{"formula": "AlN(10-10) with all outermost Al and N atoms singly capped by F and H respectively", "case": "etch step *AlF + HF(g) → *AlF-F + H (on 1 N) (HF splitting its H-F bond), 0.93 nm² supercell", "xc": "r2SCAN+rVV10", "remark": "not checked against measurements", "binding energy of the reactant to the surface (negative if bound) [eV]": -0.57, "reaction energy from separated reactants to product [eV]": -0.03}